Computed values

CH$_{2}$CCHCCH* + O* → CHCCHCCH* + OH* step on the (110) surface of Mo by rev-vdW-DF2 (remark: this method missed its lab check) → activation barrier with respect to the separately adsorbed reactants 1.29 eV
CH$_{3}$CH$_{2}$OH* + O* → CH$_{3}$CH$_{2}$O* + OH* step on the (0001) surface of Ru by r2SCAN+rVV10//rev-vdW-DF2 (remark: the same calculation in rev-vdW-DF2 missed its lab check) → activation barrier with respect to the separately adsorbed reactants 0.52 eV
the reaction CH2CCHCH* + O* → CHCHCCH* + OH* on Rh(111) by optB88-vdW//rev-vdW-DF2 (remark: the same calculation in rev-vdW-DF2 missed its lab check) → activation barrier with respect to the separately adsorbed reactants 1.52 eV